Crystal; Space group; Functional; Volume [Å3/atom]
cubic InAl3; Pm-3m; DFT-PBEsol; 18.6